According to PBEsol on HSE06 geometries, the O self-interstitial in monoclinic HfO2 [P2_1/c] (charge -1, spin 1/2, about C1 symmetry) (remark: this charge is never the stable one) has a net spin on all the Hf atoms of -0.02 electrons and a net spin on all the O atoms of 1.02 electrons. According to HSE06, an O vacancy in Hf1 O4 Zr1 [Pc] (polar orthorhombic phase, Hf and Zr in alternate (001) planes, charge +1, spin 1/2, on the O site with 1 Hf and 2 Zr at a mean 2.11 Å, about C1 symmetry) has a net spin on all the Hf atoms of 0.20 electrons, a net spin on all the O atoms of 0.36 electrons and a net spin on all the Zr atoms of 0.44 electrons.